Calculated properties

At the r2SCAN ΔSCF on r2SCAN+rVV10 geometries level, a surface Si atom (bonded to H and 2 Si, and to Sn of the adsorbate; level with the adsorbate-free surface's top heavy atom) beside reacted SnCl4 (split into Cl3Sn (on Si) and Cl (on Si)) on hydrogen-passivated Si(100)-2×1 surface with a single H on every dimer atom (coverage = 0.85/nm2) (remark: its lab check passed, but had no case like this; other products may be lower) shows a core-level Si 2p3/2 binding energy (from the vacuum level of the adsorbate-free surface, calibrated to one measured line) of 104.40 eV, a core-level Si 2p3/2 binding-energy shift (relative to the substrate's own line) of 0.56 eV, an initial-state part of the Si 2p3/2 shift (relative to the substrate's own line) of 0.36 eV and a final-state (screening) part of the Si 2p3/2 shift (relative to the substrate's own line) of 0.20 eV.